First-principles data

We ran DFT-PBEsol on Fe$_{2}$WHf (P4/mmm, tetragonal) and found that its formation energy per atom is -0.08 eV per atom.
When Bi$_{2}$Zn$_{3}$ (Pn$\bar{3}$m, cubic) is calculated with DFT-PBE, the formation energy per atom is 0.25 eV per atom.
We ran DFT (r2SCAN) on InGaS2 (I222) and found that its formation energy per atom is -0.55 eV per atom.
We ran RPBE on Fe2PtPd (Pmmm) and found that its formation energy per atom is -0.20 eV per atom.
When ScHF2 (P4/mmm) is calculated with DFT-PBE, the formation energy per atom is -2.71 eV per atom.
We ran rev-vdW-DF2 on lead sulphide (PbS) (Cmcm, orthorhombic) and found that its formation energy per atom is -0.63 eV per atom. Experimentally, PbS (rocksalt, Fm-3m) has a formation enthalpy of -0.509 eV/atom (300 K).
We ran DFT (r2SCAN) on Sr3HfTiO7 (I4mm) (remark: doubtful: it includes the strain energy of another functional's geometry) and found that its formation energy per atom is -3.50 eV per atom.
When HfTiS4 (P-4m2) is calculated with rSCAN (remark: doubtful: it includes the strain energy of another functional's geometry), the formation energy per atom is -1.33 eV per atom.